Calculated properties

tetragonal HfInN2 (P4/nmm, no. 129), SL with (m, n) = (4, 4)
functional: hybrid DFT (HSE06)
D(E) averaged from about 0.4 eV below to about 0.4 eV above EF: 0.172 states/eV per atom

tetragonal AgCuAuI2Br2 (P-4, no. 81), SL with (m, n) = (2, 2)
functional: DFT (r2SCAN)
D(E) averaged from about 0.4 eV below to about 0.4 eV above EF: 0.809 states/eV per atom